compound; system; theory; remark; relative TS energy ΔE_TS (w.r.t. the gas-phase reactant and guest-free glass) [eV]
amorphous Zn2SiO4; reaction Zn-O + H2 → Zn-H + H-O of one molecule with one Zn-O bond, at one 3.36 Å bond picked for a low transition state, with the attacked Zn bonded to 3 O, and the leaving O to 1 Si and 2 Zn at angles of 65°, 113° and 139° to the bond; r²SCAN+rVV10; "barely checked against measurements; a learned potential made the glass; other bonds change too; probably about 0.2 eV too low, to judge by coupled cluster on molecules; the search is unsure in glasses with a metal; reducing the cations instead may be far more favourable; the attacked bond doesn't fully break; a higher saddle may lie on the way; counted from a lower form of the glass"; 0.00